In the lab, SeSn (Pnma) shows a density of 6.18 g/cm³ (theoretical (fully dense) density) and a cohesive energy of 619 kJ/mol, or 3.21 eV per atom (heats of formation). At the r2SCAN+rVV10 level, β-SeSn shows a ρ of 6.21 g/cm³ and a cohesive energy per atom of 3.54 eV/atom.

At the VASP (PBE, rigid bands) level, H|Ge1Si1|Cl at +0.2% strain with 15×10¹² holes per cm² shows a Stark shift of the band gap of 15 meV.

At the VASP (PBE) level, Ce-doped {Lu12}[Ga8](Al12)O48 shows a host lattice parameter of 12.099 Å and an emission transition energy of 2.614 eV.

According to r2SCAN, Ge7PrRh3 (P4bm) has a ρ of 8.16 g/cm³, a formation energy with respect to competing phases of 116 meV per atom and a density of states at the Fermi level of 0.36 per eV per atom.